Calculated properties

Within r2SCAN+rVV10 shifted to the HSE06 gap, C<sub>5</sub>H<sub>6</sub>Cl<sub>2</sub>HgI<sub>2</sub>N<sub>2</sub> (space group P-1, #2) is found to have a refractive index at long wavelengths of 1.90, an electronic permittivity of 3.60, a refractive index at 589 nm of 1.96, a birefringence at long wavelengths of 0.237, a birefringence at 589 nm of 0.265 and a Abbe number of 20. Ca2NiSbO6 (space group P-1) was studied in r2SCAN+U shifted to the HSE06 gap, where its refractive index at long wavelengths equals 2.32, its electronic permittivity equals 5.40, its refractive index at 589 nm equals 2.87, its birefringence at long wavelengths equals 0.329, its birefringence at 589 nm equals 0.503 and its onset of direct absorption at 1 per μm equals 1.98 eV.